DFT results

compound	method	remark	E(substitutional Pd) − E(most stable Pd state there) [eV]	energy of the Pd_Cu–v_Cu pair above the most favourable Pd configuration there [eV]
lattice diffusion of Pd in fcc Cu	DFT (PBEsol)	the same calculation in r2SCAN missed its lab check	0.00	1.23